Computed values

Within PBEsol, RbYBiH [R3m] (cell parameters taken from RbInBiH) is found to have a K$_0$ of 27 GPa.